Computed values

r2SCAN+rVV10 gives Zn(0001) on KBr(001) (rock salt structure) an interfacial separation of 3.31 Å. r2SCAN gives Yb$_{2}$ZnOsO$_{6}$ in No. 12 an EFG tensor eigenvalue V$_{zz}$ for Os of -4.16 ×10²¹ V/m² and an osmium electric field gradient (EFG) asymmetry parameter of 0.95. r2SCAN gives a-Sr$_{0.7}$Si$_{0.3}$O$_{1.3}$ on a GaN substrate (remark: a learned potential made the glass) a gate insulator density ρ$_{ins}$ of 3.875 g cm⁻³ and an ε$_{∞}$ of the gate dielectric of 2.813. r2SCAN predicts that GaN(10-10) with a TiIr overlayer has an interfacial energy of 0.65 J/m2.